Within r²SCAN, triclinic HfSnPtSe$_5$S [P1, triclinic] (remark: doubtful: it includes the strain energy of another functional's geometry) is found to have a mixing enthalpy with respect to P312 HfSnPtS$_6$ and P312 HfSnPtSe$_6$ of -3.208 meV atom⁻¹.